Computed values

| Formula | Space group | Functional | Remark | Mixing enthalpy with respect to I4/mmm Nb₅O₂ and I4/mmm Nb₅Se₂ [meV/atom] |
|---|---|---|---|---|
| Nb₁₀Se₃O | Amm2 | r²SCAN+D3(BJ) | doubtful: the cell and its end members may not have kept one structure | 62.62 |